Calculated properties

PBEsol predicts that the theta-Al₂O₃(100) surface (11.5 Å slab) has an ionization potential of 6.98 eV.
PBE gives a neutral N interstitial in GeSiN2O [Cc] (30-atom cell, from the pure elements) (remark: doubtful: it includes the strain energy of another functional's geometry) a formation energy of 3.77 eV.